Simulation summary

DFT-PBEsol run on ScZrPSe (R3m, no. 160) finished: B0 = 109 GPa
MACE-MPA-0 (machine-learned potential) run on Hg2Cu3S3Te2 (R3m, no. 160) finished: B0 = 49 GPa
SevenNet-l3i5+D3(BJ) (machine-learned potential) run on TaOBr2I (C2/m) finished: B0 = 23 GPa
hybrid DFT (HSE06) run on ordered Hf0.5Zr0.5VGe (I4mm, no. 107) finished: B0 = 164 GPa
PET-MAD-S 1.6 (machine-learned potential) run on Zr2AgIn (P4/mmm, no. 123) finished: B0 = 94 GPa
DFT (r2SCAN) run on manganese germanium nitride (P6_3/mmc, no. 194) finished: B0 = 193 GPa
MACE-MPA-0 (machine-learned potential) run on ordered Ta0.75Nb0.25SbO (P1, no. 1) finished: B0 = 81 GPa
MACE-MPA-0 (machine-learned potential) run on Cr2MoCo (Fm-3m, no. 225) finished: B0 = 203 GPa
GFN1-xTB (tight binding) run on ordered Ga0.25Al0.75P0.75Sb0.25 (P3m1, no. 156) finished: B0 = 70 GPa
PET-OMat-S (machine-learned potential) run on MoRh2Cu (Pmmm, no. 47) finished: B0 = 224 GPa
DFT-PBEsol run on Y2Cu3In (Cm, no. 8) finished: B0 = 88 GPa
MACE-MPA-0 (machine-learned potential) run on Ba4Zr3O10 (I4/mmm, no. 139) finished: B0 = 126 GPa